Computed values

## PtSi(100)/PrNbO₄(010)
r2SCAN+rVV10 with HSE06 band edges results
remark: this method failed a lab check: a barrier's change between two metals on one substrate; 4f levels left out
electron injection barrier: 0.78 eV
hole injection barrier: 4.46 eV

## Pm-3m YPt3(100) on R-3m RbSmSe2(10-11)
r2SCAN+rVV10 with HSE06 band edges results
remark: this method failed a lab check: a barrier's change between two metals on one substrate; 4f levels left out
electron injection barrier: 1.15 eV
hole injection barrier: 1.36 eV

## Ti₂AlN(0001)/CdAs₂(100)
r2SCAN+rVV10 with HSE06 band edges results
remark: this method failed a lab check: a barrier's change between two metals on one substrate
electron injection barrier: 0.02 eV
hole injection barrier: 0.89 eV

## amorphous Be₀.₈Ta₀.₂O₁.₁₁N₀.₁₂/Ge stack
r2SCAN with hybrid band edges results
remark: a learned potential made the glass; this method failed its lab check
electron tunneling barrier: 2.541 eV
hole tunneling barrier: 2.804 eV

## I4/mmm ZrAl3(001) on P63/mmc MoSe2(0001)
r2SCAN+rVV10 with HSE06 band edges results
remark: this method failed a lab check: a barrier's change between two metals on one substrate
electron injection barrier: 0.42 eV
hole injection barrier: 0.98 eV

## Mg(0001)/cubic GaN(111)A
r2SCAN+rVV10 with HSE06 band edges results
remark: this method failed a lab check: a barrier's change between two metals on one substrate
electron injection barrier: 0.85 eV
hole injection barrier: 2.16 eV
experiment: Mg on GaN: Schottky barrier for electrons 0.77 eV (ion sputtered and annealed surface, XPS), Schottky barrier for holes 1.92 eV (p-type, ion sputtered and annealed, XPS)

## interface between In(101) and SnO₂(101)
r2SCAN+rVV10 with HSE06 band edges results
electron injection barrier: -0.09 eV

## Pb(111) on ZnO(10−10) (wurtzite structure)
r2SCAN+rVV10 with HSE06 band edges results
electron injection barrier: 0.00 eV

## FeAl₃Si₂(100)/SrIn₂O₄(100)
r2SCAN+rVV10 with HSE06 band edges results
remark: this method failed a lab check: a barrier's change between two metals on one substrate
electron injection barrier: -0.09 eV
hole injection barrier: 3.58 eV

## Tm contact on In₂AsP(110)
r2SCAN with HSE06 band edges results
remark: this method failed a lab check: a barrier's change between two contacts on one III–V crystal; this method failed a lab check: a barrier's change between two nitrides or other such compounds on Si or Ge; 4f levels left out
electron injection barrier: -0.30 eV
hole injection barrier: 1.05 eV

## TaRh₃ contact on 4H-SiC(0001̄)
r2SCAN with HSE06 band edges results
remark: this method failed its lab check
electron injection barrier: 0.90 eV
hole injection barrier: 2.24 eV

## PdHg(110)/GeS(100)
r2SCAN+rVV10 with HSE06 band edges results
remark: this method failed a lab check: a barrier's change between two metals on one substrate
electron injection barrier: 0.78 eV
hole injection barrier: 0.91 eV

## NbH₂ contact on 6H-SiC(0001̄)
r2SCAN with HSE06 band edges results
remark: this method failed its lab check
electron injection barrier: 1.20 eV
hole injection barrier: 1.71 eV

## TaB₂(101̄1)/Gd₂O₃(110)
r2SCAN+rVV10 with HSE06 band edges results
remark: this method failed a lab check: a barrier's change between two metals on one substrate; 4f levels left out
electron injection barrier: 1.92 eV
hole injection barrier: 3.47 eV

## Ta(110)/Pb₂O₃(100)
r2SCAN+rVV10 with HSE06 band edges results
remark: this method failed a lab check: a barrier's change between two metals on one substrate
electron injection barrier: 0.73 eV
hole injection barrier: 1.26 eV

## La contact on Si(110)
r2SCAN with HSE06 band edges results
electron injection barrier: 0.42 eV
hole injection barrier: 0.70 eV
experiment: La on Si: Schottky barrier for electrons 0.4 eV (n-type), Schottky barrier for holes 0.7 eV (p-type)